harmonic transition-state theory on optB88-vdW//rev-vdW-DF2 predicts that the reaction Ru(CH2CHCHCH2)(PhEt)* → Ru(cyclo[C(CH2CH2)CHCHCHCHCH])(CH2CHCHCH2)* + H* on Ru(10-15) precovered with 11.8 H per nm² (1.69 nm² cell, PhEt: ethylbenzene) (remark: the same calculation in rev-vdW-DF2 missed its lab check on clean surfaces' barriers; may be too fast, as any rise to the separated fragments isn't counted) has a log10 of the reaction probability per collision from the gas (300 °C, if the layer doesn't block it) of 0.0.
harmonic transition-state theory on RPBE//rev-vdW-DF2 gives HCOOH(a) → HCO(a) + OH(a) on Mo(110) precovered with 1.7 × 10¹⁴ C6H6/cm² (1.75 nm² cell) (remark: any barrier to entering the layer is left out) a log10 of the reaction probability per collision from the gas (300 °C, if the layer doesn't block it) of -1.2.
harmonic transition-state theory on optB88-vdW//rev-vdW-DF2 gives the reaction Rh(EtCp)(chd)* → Rh(cyclo[CH2CHCHCHCHCH])(EtCp)* + H* on Rh(111) precovered with 7.6 CO per nm² (1.57 nm² cell, chd: 1,3-cyclohexadiene) (remark: the same calculation in rev-vdW-DF2 missed its lab check on clean surfaces' barriers; any barrier to entering the layer is left out; may be too fast, as any rise to the separated fragments isn't counted) a log10 of the reaction probability per collision from the gas (300 °C, if the layer doesn't block it) of 0.0.
harmonic transition-state theory on rev-vdW-DF2 gives the reaction Ir(hfac)(CO)2* → Ir(CF3C(O)CC(CF3)O)(CO)2* + H* on Ir(211) precovered with 4.4 Al per nm² (1.82 nm² cell, hfac: hexafluoroacetylacetonate) (remark: this method missed its lab check on clean surfaces' barriers; the barrier may be too high, as the path starts above the reactants' lowest state; may be too fast, as any rise to the separated fragments isn't counted) a log10 of the reaction probability per collision from the gas (300 °C) of 0.0.